Crystal  Symmetry  System  Functional  Remark  Result
Pd2Ni  I4/mmm  (100) surface, 6.8 Å film  HSE06  -  density of states within about 0.2 eV of the Fermi level 0.320 states/eV per atom; spin polarisation near the Fermi level -32.90 %; largest spin moment on one atom 1.494 μB
CuGe2P3  Imm2, No. 44  (010) surface plane, film thickness 11.3 Å  PBEsol  -  density of states within about 0.2 eV of the Fermi level 0.153 states/eV per atom
ZrAu2Ga  Fm-3m  (110) surface, 4.6 Å film  r2SCAN+rVV10+SOC  -  density of states within about 0.2 eV of the Fermi level 0.734 states/eV per atom
WPtCu  P4/nmm  (100) surface, 6.9 Å film  BEEF-vdW  -  density of states within about 0.2 eV of the Fermi level 0.654 states/eV per atom
L12 Co3Ta  -  (311) surface plane, film thickness 5.4 Å  PBEsol  -  density of states within about 0.2 eV of the Fermi level 1.250 states/eV per atom; spin polarisation near the Fermi level -52.15 %; largest spin moment on one atom 1.378 μB
ZnFe8  I4/mmm, No. 139  -  HISS  -  density of states within about 0.2 eV of the Fermi level 0.330 states/eV per atom; spin polarisation near the Fermi level -31.88 %; largest spin moment on one atom 3.087 μB
WMoIrAg  -  (001) film, about 10 Å thick (on the ordered crystal's own axes), with Nb for the outermost Mo  HSE06  -  density of states within about 0.2 eV of the Fermi level 0.484 states/eV per atom
Cr2Te2BrI  Pmm2, No. 25  2D sheet, 2 ML  HSE06+D3(BJ)  -  density of states within about 0.2 eV of the Fermi level 0.094 states/eV per atom; spin polarisation near the Fermi level 64.40 %; largest spin moment on one atom 3.335 μB
AlCo2Zr2  P4/mbm, No. 127  (100) surface plane, film thickness 10.3 Å  r2SCAN  -  density of states within about 0.2 eV of the Fermi level 0.789 states/eV per atom
InSnBi  I4mm  (100) surface, 5.4 Å film  SOGGA  doubtful  density of states within about 0.2 eV of the Fermi level 0.457 states/eV per atom
Ga2MoNb2  P4/mbm, No. 127  (100) surface plane, film thickness 10.1 Å  PBEsol  -  density of states within about 0.2 eV of the Fermi level 0.726 states/eV per atom
In3AgPt2Y3  P-62m, No. 189  (10-10) surface plane, film thickness 6.7 Å  TM  -  density of states within about 0.2 eV of the Fermi level 0.880 states/eV per atom
RhScAs  Pnma, No. 62  (001) surface plane, film thickness 3.7 Å  SG4  -  density of states within about 0.2 eV of the Fermi level 0.559 states/eV per atom
PdV  P4/mmm, No. 123  (110) surface plane, film thickness 5.6 Å  PBEsol  -  density of states within about 0.2 eV of the Fermi level 1.202 states/eV per atom
Au2Al  -  (110) film, about 8 Å thick, with Mg for the outermost Al  PBEsol  doubtful  density of states within about 0.2 eV of the Fermi level 0.299 states/eV per atom
CuPdTiHf  P4mm, No. 99  (110) surface plane, film thickness 6.8 Å  PBEsol  -  density of states within about 0.2 eV of the Fermi level 0.832 states/eV per atom
In3Ni2  P-3m1, No. 164  (11-20) surface plane, film thickness 8.7 Å  AM05  -  density of states within about 0.2 eV of the Fermi level 0.478 states/eV per atom
TaCaN2  R-3m, No. 166  (10-10) surface plane, film thickness 5.4 Å  HSE06  -  density of states within about 0.2 eV of the Fermi level 0.222 states/eV per atom
Al5CuPtCo  -  slab cut parallel to the (110) plane, ~8 Å thick, outermost Al replaced by In  PBEsol  -  density of states within about 0.2 eV of the Fermi level 0.449 states/eV per atom
USn3  Pm-3m  (111) surface, 5.2 Å film  PBEsol  not the ground state; doubtful  density of states within about 0.2 eV of the Fermi level 2.107 states/eV per atom; largest spin moment on one atom 2.348 μB
PtSbSe  P3m1, No. 156  (11-20) surface plane, film thickness 3.9 Å  BEEF-vdW  doubtful  density of states within about 0.2 eV of the Fermi level 0.814 states/eV per atom
Sn4Au5  I4/m, No. 87  (001) surface plane, film thickness 4.1 Å  HSE06  -  density of states within about 0.2 eV of the Fermi level 0.404 states/eV per atom
Cu2Pd3  P4/mmm, No. 123  (110) surface plane, film thickness 7.7 Å  PBEsol  doubtful  density of states within about 0.2 eV of the Fermi level 1.136 states/eV per atom
AlAuTa2  P4/mmm, No. 123  (110) surface plane, film thickness 4.0 Å  LDA  -  density of states within about 0.2 eV of the Fermi level 0.731 states/eV per atom
ScTi2N2  Immm  (010) surface, 8.2 Å film  PBEsol  -  density of states within about 0.2 eV of the Fermi level 0.692 states/eV per atom
MgGeO3 (magnesium metagermanate)  -  slab cut parallel to the (110) plane, ~8 Å thick, outermost O replaced by Se  PBEsol  -  density of states within about 0.2 eV of the Fermi level 0.096 states/eV per atom
PdNb  -  slab cut parallel to the (100) plane, ~9 Å thick, indexed on the ordered crystal's axes, outermost Nb replaced by Ta  LDA  -  density of states within about 0.2 eV of the Fermi level 0.980 states/eV per atom
AuPdSc2  P4/mmm, No. 123  (110) surface plane, film thickness 4.7 Å  r2SCAN  -  density of states within about 0.2 eV of the Fermi level 0.834 states/eV per atom
Al3PdMg3Ge2  P-62m, No. 189  -  MS-PBEl  -  density of states within about 0.2 eV of the Fermi level 0.185 states/eV per atom
Ti2Te  I4/mmm, No. 139  (001) surface plane, film thickness 13.1 Å  HISS  -  density of states within about 0.2 eV of the Fermi level 0.626 states/eV per atom
PdSr2  I4/mcm, No. 140  -  PBEsol  -  density of states within about 0.2 eV of the Fermi level 0.520 states/eV per atom
Ag4Cu  Cmcm  (100) surface, 5.9 Å film  r2SCAN  -  density of states within about 0.2 eV of the Fermi level 0.308 states/eV per atom